DFT results

| formula | functional | volume [Å³ per atom] |
|---|---|---|
| half-Heusler ZrCoSb | PET-OMat-S (machine-learned potential) | 18.9 |